near-interface oxygen vacancy in the a-Al2O3/ZnO(11-20) stack, 3.8-Å depth into ZnO relative to interface 1, bonded to 4 Zn atoms by HISS (remark: one site in one model; the same calculation in HSE06 missed its lab check) → +2/0 trap level above the ZnO valence band edge 2.31 eV